Calculated properties

At the transition-state theory with Eckart tunneling on PW6B95-D3(BJ)//ωB97X-D3(BJ) level, the gas-phase reaction between SiH3N(CH3)2 and CH3 yielding SiH3N(CH2)(CH3) and CH4 by abstraction shows a log10 of the rate constant in cm³ molecule⁻¹ s⁻¹ (100 °C, high-pressure limit) of -16.0, a log10 of the rate constant in cm³ molecule⁻¹ s⁻¹ (200 °C, high-pressure limit) of -15.4, a log10 of the rate constant in cm³ molecule⁻¹ s⁻¹ (300 °C, high-pressure limit) of -15.0 and a log10 of the rate constant in cm³ molecule⁻¹ s⁻¹ (400 °C, high-pressure limit) of -14.6. According to transition-state theory with Eckart tunneling on r²SCAN-D4//ωB97X-D3(BJ), the gas-phase insertion Pt(MeCp)(CH3)3 + SiCl2 → Pt(SiCl2CH3)(MeCp)(CH3)2 (remark: the same calculation in ωB97M-V missed its lab check on rates; may be far slower at low pressure) has a log10 of the rate constant in cm³ molecule⁻¹ s⁻¹ (100 °C, high-pressure limit) of -25.9, a log10 of the rate constant in cm³ molecule⁻¹ s⁻¹ (200 °C, high-pressure limit) of -23.8, a log10 of the rate constant in cm³ molecule⁻¹ s⁻¹ (300 °C, high-pressure limit) of -22.4 and a log10 of the rate constant in cm³ molecule⁻¹ s⁻¹ (400 °C, high-pressure limit) of -21.4. At the transition-state theory with Eckart tunneling on PBE0-D3(BJ)//ωB97X-D3(BJ) level, the gas-phase oxidative addition Rh(MeCp) + H2O → RhH(MeCp)(OH) (remark: the same calculation in ωB97M-V missed its lab check on rates; needs a change of spin, so may be far slower; may be far slower at low pressure) shows a log10 of the rate constant in cm³ molecule⁻¹ s⁻¹ (100 °C, singlet path, high-pressure limit) of -16.9, a log10 of the rate constant in cm³ molecule⁻¹ s⁻¹ (200 °C, singlet path, high-pressure limit) of -16.3, a log10 of the rate constant in cm³ molecule⁻¹ s⁻¹ (300 °C, singlet path, high-pressure limit) of -15.8 and a log10 of the rate constant in cm³ molecule⁻¹ s⁻¹ (400 °C, singlet path, high-pressure limit) of -15.5. At the transition-state theory with Eckart tunneling on PW6B95-D3(BJ)//ωB97X-D3(BJ) level, the gas-phase ligand exchange Ir(acac)(CO)2 + AlH3 → IrH(CO)2 + AlH2(acac) (acac: acetylacetonate) (remark: not checked against measurements; in ωB97M-V at 300 °C it's limited by collisions, so only an upper bound; part of the path wasn't followed, so the barrier may be higher; overstated, as the saddle lies below the reactants) shows a log10 of the rate constant in cm³ molecule⁻¹ s⁻¹ (100 °C, high-pressure limit) of -9.4, a log10 of the rate constant in cm³ molecule⁻¹ s⁻¹ (200 °C, high-pressure limit) of -9.4, a log10 of the rate constant in cm³ molecule⁻¹ s⁻¹ (300 °C, high-pressure limit) of -9.5 and a log10 of the rate constant in cm³ molecule⁻¹ s⁻¹ (400 °C, high-pressure limit) of -9.9. At the transition-state theory with Eckart tunneling on CCSD(T)//ωB97X-D3(BJ) level, the gas-phase formation of Hf(SiH3)F3 and SiH3F from HfF4 and Si2H6 by silylation (remark: not checked against measurements; its basis overbinds saddles with such heavy atoms, so the barrier is probably too low) shows a log10 of the rate constant in cm³ molecule⁻¹ s⁻¹ (100 °C, high-pressure limit) of -34.0, a log10 of the rate constant in cm³ molecule⁻¹ s⁻¹ (200 °C, high-pressure limit) of -29.7, a log10 of the rate constant in cm³ molecule⁻¹ s⁻¹ (300 °C, high-pressure limit) of -26.9 and a log10 of the rate constant in cm³ molecule⁻¹ s⁻¹ (400 °C, high-pressure limit) of -24.9. At the transition-state theory with Eckart tunneling on PBE0-D3(BJ)//ωB97X-D3(BJ) level, the gas-phase reaction Ru(chd)(CO)2 + Si(NH2)(OSiH3)3 → RuH(NHSi(OSiH3)3)(chd)(CO)2 (second reactant: a molecular model of an amino group on oxide; surface modeled: silicon oxynitride; chd: 1,3-cyclohexadiene) (remark: not checked against measurements; the pair has a much lower bound form, so the molecule may stay on the site instead) shows a log10 of the rate constant in cm³ molecule⁻¹ s⁻¹ (100 °C, high-pressure limit) of -26.2, a log10 of the rate constant in cm³ molecule⁻¹ s⁻¹ (200 °C, high-pressure limit) of -24.5, a log10 of the rate constant in cm³ molecule⁻¹ s⁻¹ (300 °C, high-pressure limit) of -23.3 and a log10 of the rate constant in cm³ molecule⁻¹ s⁻¹ (400 °C, high-pressure limit) of -22.4. According to transition-state theory with Eckart tunneling on ωB97M-V//ωB97X-D3(BJ) (ωB97X-V for some structures), the gas-phase reaction MoOF4 + HOSiH2OSiH2OH → Mo(OSiH2OSiH2OH)(OH)F4 (second reactant: a molecular model of a pair of neighbouring silanols; surface modeled: silica) (remark: not checked against measurements; a proton relay through the neighboring OH wasn't searched, and can be far lower) has a log10 of the rate constant in cm³ molecule⁻¹ s⁻¹ (100 °C, high-pressure limit) of -27.1, a log10 of the rate constant in cm³ molecule⁻¹ s⁻¹ (200 °C, high-pressure limit) of -24.8, a log10 of the rate constant in cm³ molecule⁻¹ s⁻¹ (300 °C, high-pressure limit) of -23.2 and a log10 of the rate constant in cm³ molecule⁻¹ s⁻¹ (400 °C, high-pressure limit) of -22.1. According to transition-state theory with Eckart tunneling on PBE0-D3(BJ)//ωB97X-D3(BJ), the gas-phase silylation Ti(CH3)Cl3 + Si2H6 → Ti(SiH3)Cl3 + SiH3CH3 (remark: not checked against measurements; a lower saddle may exist) has a log10 of the rate constant in cm³ molecule⁻¹ s⁻¹ (100 °C, high-pressure limit) of -33.9, a log10 of the rate constant in cm³ molecule⁻¹ s⁻¹ (200 °C, high-pressure limit) of -30.0, a log10 of the rate constant in cm³ molecule⁻¹ s⁻¹ (300 °C, high-pressure limit) of -27.4 and a log10 of the rate constant in cm³ molecule⁻¹ s⁻¹ (400 °C, high-pressure limit) of -25.6. At the transition-state theory with Eckart tunneling on CCSD(T)//ωB97X-D3(BJ) level, the gas-phase reaction Zn(C2H5)2 + N2H4 → Zn(NH2NH)(C2H5) + C2H6 (remark: the same calculation in ωB97M-V missed its lab check on rates; its basis overbinds saddles with such heavy atoms, so the barrier is probably too low) shows a log10 of the rate constant in cm³ molecule⁻¹ s⁻¹ (100 °C, high-pressure limit) of -26.5, a log10 of the rate constant in cm³ molecule⁻¹ s⁻¹ (200 °C, high-pressure limit) of -24.2, a log10 of the rate constant in cm³ molecule⁻¹ s⁻¹ (300 °C, high-pressure limit) of -22.5 and a log10 of the rate constant in cm³ molecule⁻¹ s⁻¹ (400 °C, high-pressure limit) of -21.3. At the transition-state theory with Eckart tunneling on ωB97M-V//ωB97X-D3(BJ) level, the gas-phase protolysis MoCp(CO)2(NO) + HCl → MoCl(CO)2(NO) + CpH (remark: this method missed its lab check on rates) shows a log10 of the rate constant in cm³ molecule⁻¹ s⁻¹ (100 °C, high-pressure limit) of -29.9, a log10 of the rate constant in cm³ molecule⁻¹ s⁻¹ (200 °C, high-pressure limit) of -26.5, a log10 of the rate constant in cm³ molecule⁻¹ s⁻¹ (300 °C, high-pressure limit) of -24.3 and a log10 of the rate constant in cm³ molecule⁻¹ s⁻¹ (400 °C, high-pressure limit) of -22.7. According to transition-state theory with Eckart tunneling on PW6B95-D3(BJ)//ωB97X-D3(BJ), the gas-phase ligand exchange SiHCl3 + Al(C2H5)3 → SiCl3CH2CH3 + AlH(C2H5)2 (remark: not checked against measurements) has a log10 of the rate constant in cm³ molecule⁻¹ s⁻¹ (100 °C, high-pressure limit) of -25.1, a log10 of the rate constant in cm³ molecule⁻¹ s⁻¹ (200 °C, high-pressure limit) of -23.2, a log10 of the rate constant in cm³ molecule⁻¹ s⁻¹ (300 °C, high-pressure limit) of -21.9 and a log10 of the rate constant in cm³ molecule⁻¹ s⁻¹ (400 °C, high-pressure limit) of -21.0. According to transition-state theory with Eckart tunneling on CCSD(T)//ωB97X-D3(BJ), the gas-phase reaction Zn(C2H5)2 + HCOOH → Zn(C2H5)(HCOO) + C2H6 (remark: the same calculation in ωB97M-V missed its lab check on rates; its basis overbinds saddles with such heavy atoms, so the barrier is probably too low) has a log10 of the rate constant in cm³ molecule⁻¹ s⁻¹ (100 °C, high-pressure limit) of -14.9, a log10 of the rate constant in cm³ molecule⁻¹ s⁻¹ (200 °C, high-pressure limit) of -14.9, a log10 of the rate constant in cm³ molecule⁻¹ s⁻¹ (300 °C, high-pressure limit) of -14.9 and a log10 of the rate constant in cm³ molecule⁻¹ s⁻¹ (400 °C, high-pressure limit) of -14.8. At the transition-state theory with Eckart tunneling on PBE0-D3(BJ)//ωB97X-D3(BJ) level, the gas-phase ligand exchange Pt(MeCp)(CH3)3 + BH3 → PtH(MeCp)(CH3)2 + BH2CH3 (remark: not checked against measurements) shows a log10 of the rate constant in cm³ molecule⁻¹ s⁻¹ (100 °C, high-pressure limit) of -21.3, a log10 of the rate constant in cm³ molecule⁻¹ s⁻¹ (200 °C, high-pressure limit) of -19.8, a log10 of the rate constant in cm³ molecule⁻¹ s⁻¹ (300 °C, high-pressure limit) of -18.7 and a log10 of the rate constant in cm³ molecule⁻¹ s⁻¹ (400 °C, high-pressure limit) of -18.0. At the transition-state theory with Eckart tunneling on CCSD(T)//ωB97X-D3(BJ) level, the gas-phase formation of Nb(SiCl3)Cl4 and HCl from NbCl5 and SiHCl3 by silylation (remark: not checked against measurements; its basis overbinds saddles with such heavy atoms, so the barrier is probably too low) shows a log10 of the rate constant in cm³ molecule⁻¹ s⁻¹ (100 °C, high-pressure limit) of -34.2, a log10 of the rate constant in cm³ molecule⁻¹ s⁻¹ (200 °C, high-pressure limit) of -30.1, a log10 of the rate constant in cm³ molecule⁻¹ s⁻¹ (300 °C, high-pressure limit) of -27.5 and a log10 of the rate constant in cm³ molecule⁻¹ s⁻¹ (400 °C, high-pressure limit) of -25.6. At the transition-state theory with Eckart tunneling on ωB97M-V//ωB97X-D3(BJ) level, the gas-phase reaction CoCp(CO) + cyclo[NHSiH2NHSiH2] → CoH(cyclo[NSiH2NHSiH2])Cp(CO) (second reactant: a molecular model of a silazane ring of two Si; surface modeled: silicon nitride) (remark: not checked against measurements; a structure keeps a stray imaginary mode; needs a change of spin, so may be far slower) shows a log10 of the rate constant in cm³ molecule⁻¹ s⁻¹ (100 °C, singlet path, high-pressure limit) of -27.4, a log10 of the rate constant in cm³ molecule⁻¹ s⁻¹ (200 °C, singlet path, high-pressure limit) of -25.1, a log10 of the rate constant in cm³ molecule⁻¹ s⁻¹ (300 °C, singlet path, high-pressure limit) of -23.5 and a log10 of the rate constant in cm³ molecule⁻¹ s⁻¹ (400 °C, singlet path, high-pressure limit) of -22.3. According to transition-state theory with Eckart tunneling on r²SCAN-D4//ωB97X-D3(BJ), the gas-phase protolysis SiH3N(CH3)2 + N2H4 → SiH2(N(CH3)2)(NHNH2) + H2 (remark: the same calculation in ωB97M-V missed its lab check on rates) has a log10 of the rate constant in cm³ molecule⁻¹ s⁻¹ (100 °C, high-pressure limit) of -30.4, a log10 of the rate constant in cm³ molecule⁻¹ s⁻¹ (200 °C, high-pressure limit) of -27.2, a log10 of the rate constant in cm³ molecule⁻¹ s⁻¹ (300 °C, high-pressure limit) of -25.1 and a log10 of the rate constant in cm³ molecule⁻¹ s⁻¹ (400 °C, high-pressure limit) of -23.5. According to transition-state theory with Eckart tunneling on PW6B95-D3(BJ)//ωB97X-D3(BJ), the gas-phase protolysis Rh(MeCp)(chd) + HCl → Rh(chd)Cl + MeCpH (MeCpH: 1-methylcyclopentadiene, chd: 1,3-cyclohexadiene) (remark: the same calculation in ωB97M-V missed its lab check on rates) has a log10 of the rate constant in cm³ molecule⁻¹ s⁻¹ (100 °C, high-pressure limit) of -25.8, a log10 of the rate constant in cm³ molecule⁻¹ s⁻¹ (200 °C, high-pressure limit) of -23.2, a log10 of the rate constant in cm³ molecule⁻¹ s⁻¹ (300 °C, high-pressure limit) of -21.5 and a log10 of the rate constant in cm³ molecule⁻¹ s⁻¹ (400 °C, high-pressure limit) of -20.3. According to transition-state theory with Eckart tunneling on PW6B95-D3(BJ)//ωB97X-D3(BJ), the gas-phase oxidative addition IrH(CO)3 + H2 → IrH3(CO)3 (remark: the same calculation in ωB97M-V missed its lab check on rates; may be far slower at low pressure) has a log10 of the rate constant in cm³ molecule⁻¹ s⁻¹ (100 °C, high-pressure limit) of -11.4, a log10 of the rate constant in cm³ molecule⁻¹ s⁻¹ (200 °C, high-pressure limit) of -11.2, a log10 of the rate constant in cm³ molecule⁻¹ s⁻¹ (300 °C, high-pressure limit) of -11.0 and a log10 of the rate constant in cm³ molecule⁻¹ s⁻¹ (400 °C, high-pressure limit) of -10.8. According to transition-state theory with Eckart tunneling on PW6B95-D3(BJ)//ωB97X-D3(BJ), the gas-phase reaction HF + cyclo[OSiH2OSiH2OSiH2OSiH2] → HOSiH2OSiH2OSiH2OSiH2F (second reactant: a molecular model of a siloxane ring of four Si; surface modeled: silica) (remark: not checked against measurements) has a log10 of the rate constant in cm³ molecule⁻¹ s⁻¹ (100 °C, high-pressure limit) of -22.7, a log10 of the rate constant in cm³ molecule⁻¹ s⁻¹ (200 °C, high-pressure limit) of -20.7, a log10 of the rate constant in cm³ molecule⁻¹ s⁻¹ (300 °C, high-pressure limit) of -19.3 and a log10 of the rate constant in cm³ molecule⁻¹ s⁻¹ (400 °C, high-pressure limit) of -18.3. According to transition-state theory with Eckart tunneling on r²SCAN-D4//ωB97X-D3(BJ), the gas-phase ligand exchange BBr3 + BH3 → BHBr2 + BH2Br (remark: not checked against measurements; overstated, as the saddle lies below the reactants) has a log10 of the rate constant in cm³ molecule⁻¹ s⁻¹ (100 °C, high-pressure limit) of -10.8, a log10 of the rate constant in cm³ molecule⁻¹ s⁻¹ (200 °C, high-pressure limit) of -11.2, a log10 of the rate constant in cm³ molecule⁻¹ s⁻¹ (300 °C, high-pressure limit) of -11.4 and a log10 of the rate constant in cm³ molecule⁻¹ s⁻¹ (400 °C, high-pressure limit) of -11.6. At the transition-state theory with Eckart tunneling on PBE0-D3(BJ)//ωB97X-D3(BJ) level, the abstraction reaction RhH(CO)4 + H → Rh(CO)4 + H2 in the gas phase (remark: not checked against measurements) shows a log10 of the rate constant in cm³ molecule⁻¹ s⁻¹ (100 °C, high-pressure limit) of -10.0, a log10 of the rate constant in cm³ molecule⁻¹ s⁻¹ (200 °C, high-pressure limit) of -10.1, a log10 of the rate constant in cm³ molecule⁻¹ s⁻¹ (300 °C, high-pressure limit) of -10.1 and a log10 of the rate constant in cm³ molecule⁻¹ s⁻¹ (400 °C, high-pressure limit) of -10.0. At the transition-state theory with Eckart tunneling on ωB97M-V//ωB97X-D3(BJ) level, the gas-phase ligand exchange Ru(EtCp)(dmpd) + AlH3 → RuH(dmpd) + AlH2(EtCp) (dmpd: 2,4-dimethylpentadienyl) (remark: not checked against measurements; in ωB97M-V at 300 °C it's limited by the products' separation, so only an upper bound; one step's saddle wasn't found in DFT) shows a log10 of the rate constant in cm³ molecule⁻¹ s⁻¹ (100 °C, high-pressure limit) of -37.1, a log10 of the rate constant in cm³ molecule⁻¹ s⁻¹ (200 °C, high-pressure limit) of -30.5, a log10 of the rate constant in cm³ molecule⁻¹ s⁻¹ (300 °C, high-pressure limit) of -26.3 and a log10 of the rate constant in cm³ molecule⁻¹ s⁻¹ (400 °C, high-pressure limit) of -23.3. At the transition-state theory with Eckart tunneling on PBE0-D3(BJ)//ωB97X-D3(BJ) level, the gas-phase oxidative addition Rh(C2H4)(acac) + H2O → RhH(C2H4)(acac)(OH) (acac: acetylacetonate) (remark: the same calculation in ωB97M-V missed its lab check on rates; may be far slower at low pressure) shows a log10 of the rate constant in cm³ molecule⁻¹ s⁻¹ (100 °C, high-pressure limit) of -15.4, a log10 of the rate constant in cm³ molecule⁻¹ s⁻¹ (200 °C, high-pressure limit) of -15.1, a log10 of the rate constant in cm³ molecule⁻¹ s⁻¹ (300 °C, high-pressure limit) of -14.8 and a log10 of the rate constant in cm³ molecule⁻¹ s⁻¹ (400 °C, high-pressure limit) of -14.6. According to transition-state theory with Eckart tunneling on PW6B95-D3(BJ)//ωB97X-D3(BJ), the gas-phase reaction Hf(MeCp)2(CH3)2 + SiH3OH → Hf(OSiH3)(MeCp)(CH3)2 + MeCpH (second reactant: a molecular model of a lone silanol, in its smallest model; surface modeled: silica; MeCpH: 1-methylcyclopentadiene) (remark: not checked against measurements; part of the path wasn't followed, so the barrier may be higher) has a log10 of the rate constant in cm³ molecule⁻¹ s⁻¹ (100 °C, high-pressure limit) of -24.5, a log10 of the rate constant in cm³ molecule⁻¹ s⁻¹ (200 °C, high-pressure limit) of -22.6, a log10 of the rate constant in cm³ molecule⁻¹ s⁻¹ (300 °C, high-pressure limit) of -21.3 and a log10 of the rate constant in cm³ molecule⁻¹ s⁻¹ (400 °C, high-pressure limit) of -20.3. At the transition-state theory with Eckart tunneling on PBE0-D3(BJ)//ωB97X-D3(BJ) level, the gas-phase protolysis Ir(MeCp)(chd) + HCl → Ir(chd)Cl + MeCpH (MeCpH: 1-methylcyclopentadiene, chd: 1,3-cyclohexadiene) (remark: the same calculation in ωB97M-V missed its lab check on rates) shows a log10 of the rate constant in cm³ molecule⁻¹ s⁻¹ (100 °C, high-pressure limit) of -28.7, a log10 of the rate constant in cm³ molecule⁻¹ s⁻¹ (200 °C, high-pressure limit) of -25.5, a log10 of the rate constant in cm³ molecule⁻¹ s⁻¹ (300 °C, high-pressure limit) of -23.4 and a log10 of the rate constant in cm³ molecule⁻¹ s⁻¹ (400 °C, high-pressure limit) of -21.9. According to transition-state theory with Eckart tunneling on PBE0-D3(BJ)//ωB97X-D3(BJ), the gas-phase reaction Ni(CH2CHCH2)2 + HCOOH → Ni(CH2CHCH2)(HCOO) + CH3CHCH2 (remark: the same calculation in ωB97M-V missed its lab check on rates) has a log10 of the rate constant in cm³ molecule⁻¹ s⁻¹ (100 °C, high-pressure limit) of -18.6, a log10 of the rate constant in cm³ molecule⁻¹ s⁻¹ (200 °C, high-pressure limit) of -17.8, a log10 of the rate constant in cm³ molecule⁻¹ s⁻¹ (300 °C, high-pressure limit) of -17.3 and a log10 of the rate constant in cm³ molecule⁻¹ s⁻¹ (400 °C, high-pressure limit) of -16.8. According to transition-state theory with Eckart tunneling on PBE0-D3(BJ)//ωB97X-D3(BJ), the gas-phase reaction Al(CH3)3 + SiH(OSiH3)3 → AlH(CH3)2 + Si(CH3)(OSiH3)3 (second reactant: a molecular model of a hydride; surface modeled: silica) (remark: not checked against measurements) has a log10 of the rate constant in cm³ molecule⁻¹ s⁻¹ (100 °C, high-pressure limit) of -25.7, a log10 of the rate constant in cm³ molecule⁻¹ s⁻¹ (200 °C, high-pressure limit) of -23.7, a log10 of the rate constant in cm³ molecule⁻¹ s⁻¹ (300 °C, high-pressure limit) of -22.3 and a log10 of the rate constant in cm³ molecule⁻¹ s⁻¹ (400 °C, high-pressure limit) of -21.3. According to transition-state theory with Eckart tunneling on PW6B95-D3(BJ)//ωB97X-D3(BJ), the gas-phase ligand-exchange reaction AlH(CH3)2 + SiH2I2 → Al(CH3)2I + SiH3I (remark: not checked against measurements; overstated, as the saddle lies below the reactants) has a log10 of the rate constant in cm³ molecule⁻¹ s⁻¹ (100 °C, high-pressure limit) of -13.4, a log10 of the rate constant in cm³ molecule⁻¹ s⁻¹ (200 °C, high-pressure limit) of -13.7, a log10 of the rate constant in cm³ molecule⁻¹ s⁻¹ (300 °C, high-pressure limit) of -13.9 and a log10 of the rate constant in cm³ molecule⁻¹ s⁻¹ (400 °C, high-pressure limit) of -14.0. At the transition-state theory with Eckart tunneling on r²SCAN-D4//ωB97X-D3(BJ) level, the gas-phase ligand exchange Cu(acac)2 + AlH(CH3)2 → CuH(acac) + Al(acac)(CH3)2 (acac: acetylacetonate) (remark: not checked against measurements; in ωB97M-V at 300 °C it's limited by collisions, so only an upper bound; overstated, as the saddle lies below the reactants) shows a log10 of the rate constant in cm³ molecule⁻¹ s⁻¹ (100 °C, high-pressure limit) of -9.5, a log10 of the rate constant in cm³ molecule⁻¹ s⁻¹ (200 °C, high-pressure limit) of -9.4, a log10 of the rate constant in cm³ molecule⁻¹ s⁻¹ (300 °C, high-pressure limit) of -9.4 and a log10 of the rate constant in cm³ molecule⁻¹ s⁻¹ (400 °C, high-pressure limit) of -9.4. At the transition-state theory with Eckart tunneling on PW6B95-D3(BJ)//ωB97X-D3(BJ) level, the oxidative addition reaction PtCl2(CO) + SiH2Cl2 → Pt(SiH2Cl)Cl3(CO) in the gas phase (remark: the same calculation in ωB97M-V missed its lab check on rates; part of the path wasn't followed, so the barrier may be higher; overstated, as the saddle lies below the reactants; may be far slower at low pressure) shows a log10 of the rate constant in cm³ molecule⁻¹ s⁻¹ (100 °C, high-pressure limit) of -12.5, a log10 of the rate constant in cm³ molecule⁻¹ s⁻¹ (200 °C, high-pressure limit) of -13.2, a log10 of the rate constant in cm³ molecule⁻¹ s⁻¹ (300 °C, high-pressure limit) of -13.5 and a log10 of the rate constant in cm³ molecule⁻¹ s⁻¹ (400 °C, high-pressure limit) of -13.8. At the transition-state theory with Eckart tunneling on r²SCAN-D4//ωB97X-D3(BJ) level, the gas-phase reaction MoCl5 + N2H4 → Mo(NH2NH)Cl4 + HCl (remark: the same calculation in ωB97M-V missed its lab check on rates; overstated, as the saddle lies below the reactants) shows a log10 of the rate constant in cm³ molecule⁻¹ s⁻¹ (100 °C, high-pressure limit) of -10.0, a log10 of the rate constant in cm³ molecule⁻¹ s⁻¹ (200 °C, high-pressure limit) of -10.9, a log10 of the rate constant in cm³ molecule⁻¹ s⁻¹ (300 °C, high-pressure limit) of -11.6 and a log10 of the rate constant in cm³ molecule⁻¹ s⁻¹ (400 °C, high-pressure limit) of -12.0. At the transition-state theory with Eckart tunneling on CCSD(T)//ωB97X-D3(BJ) level, the gas-phase protolysis WOF4 + CH3OH → WO(CH3O)F3 + HF (remark: the same calculation in ωB97M-V missed its lab check on rates; its basis overbinds saddles with such heavy atoms, so the barrier is probably too low) shows a log10 of the rate constant in cm³ molecule⁻¹ s⁻¹ (100 °C, high-pressure limit) of -13.6, a log10 of the rate constant in cm³ molecule⁻¹ s⁻¹ (200 °C, high-pressure limit) of -13.7, a log10 of the rate constant in cm³ molecule⁻¹ s⁻¹ (300 °C, high-pressure limit) of -13.7 and a log10 of the rate constant in cm³ molecule⁻¹ s⁻¹ (400 °C, high-pressure limit) of -13.7.